{"compound": "ludwigite-type Ni2CrO2(BO3)", "method": "r²SCAN+U shifted to the HSE06 gap", "refractive index at long wavelengths": 1.99, "electronic permittivity": 3.97, "refractive index at 589 nm": 2.03, "birefringence at long wavelengths": 0.052, "birefringence at 589 nm": 0.059, "Abbe number": 35}
{"compound": "Ca4BiAsBr2", "space_group": "P2/m, no. 10", "method": "r²SCAN+rVV10 shifted to the HSE06 gap", "refractive index at long wavelengths": 2.51, "electronic permittivity": 6.30, "refractive index at 589 nm": 2.90, "birefringence at long wavelengths": 0.092, "birefringence at 589 nm": 0.368, "onset of direct absorption at 1 per μm [eV]": 1.41}
{"compound": "Sc3Ni2Al", "space_group": "Fd-3m, no. 227", "method": "DFT (r2SCAN)", "field gradient Vzz (Sc) [×10²¹ V/m²]": 3.22, "field gradient's asymmetry (Sc)": 0.69, "quadrupole coupling size (Sc) [MHz]": 17.1, "highest NQR line (Sc) [MHz]": 3.49, "field gradient Vzz (Ni) [×10²¹ V/m²]": 0.74, "field gradient's asymmetry (Ni)": 0.00}
{"compound": "ThAm2O6", "space_group": "P-3m1, no. 164", "method": "DFT (r2SCAN)", "permittivity at 633 nm (ε1)": 3.1, "permittivity at 633 nm (ε2)": 0.95}
{"compound": "RbMn2PuBr8", "space_group": "P-3, no. 147", "method": "hybrid DFT (HSE06)", "computed band gap [eV]": 3.2}
{"compound": "CoCr3P6Te2O24", "space_group": "P1, no. 1", "method": "r²SCAN+U", "other spins edge below the valence band top [eV]": 0.35, "other spins edge above the conduction band bottom [eV]": 0.36}
{"compound": "RbTlRhCl6", "space_group": "P312, no. 149", "method": "r²SCAN+rVV10 shifted to the HSE06 gap", "onset of direct absorption at 10 per μm [eV]": 0.92, "efficiency of an ideal solar cell 0.5 μm thick by direct absorption [%]": 9.6}
{"compound": "NiCu", "space_group": "Pmmn", "method": "DFT (r2SCAN)", "resistivity times mean free path along worst axis [×10⁻¹⁶ Ω m²]": 10.6, "spin polarisation of current [%]": 54}